Simulation summary

We ran r2SCAN on HSE06 geometries on a vacancy on the Ga sublattice complexed with Mn replacing Ga (V_Ga–Mn_Ga) in wurtzite GaN (charge -3, spin 2, about Cs symmetry, nucleus: Mn with 4 N at 1.83 to 2.07 Å, part of the defect and with the most spin) (remark: not checked against measurements; may be spin-contaminated) and found that its ⁵⁵Mn quadrupole coupling constant CQ is -33.5 MHz. When Mn replacing Ga (Mn_Ga) in zinc blende GaP (charge 0, spin 2, about C3v symmetry, nucleus: Mn with 4 P at 2.40 to 2.42 Å, part of the defect and with the most spin) is calculated with HSE06 (remark: not checked against measurements; rough, as it's sensitive to the k-mesh), the ⁵⁵Mn quadrupole coupling constant CQ is 41.9 MHz and the quadrupolar asymmetry parameter ηQ is 0.00.